Simulation summary

Sr2CuSi (R3m), (11-20) surface, 6.2 Å film by MS-B86bl => electron work function 2.6 eV
AgSn4Sb5 (I4/mmm), (100)-oriented surface, film thickness 8.5 Å by DFT (PBEsol) (remark: doubtful: this method may have relaxed the cell to another structure than the given one) => electron work function 4.6 eV
PtNb2S6 (C2/m), two-dimensional structure, 1L by r2SCAN+D3(BJ) (remark: doubtful) => electron work function 5.7 eV
RhNiCu2 (C2/m), (010)-oriented surface, film thickness 3.8 Å by DFT (r2SCAN) (remark: doubtful) => electron work function 4.4 eV
Sc3Cu (Pnma), (001) surface, 9.0 Å film by HISS => electron work function 3.9 eV
MgHfZrAg (P4mm), (110)-oriented surface, film thickness 11.1 Å by r2SCAN+SOC => electron work function 3.8 eV
Nb5Te (Cmmm), (010)-oriented surface, film thickness 6.9 Å by TASK => electron work function 4.4 eV
LaPSe (Pnma), (010)-oriented surface, film thickness 11.6 Å by DFT (PBEsol) => electron work function 4.1 eV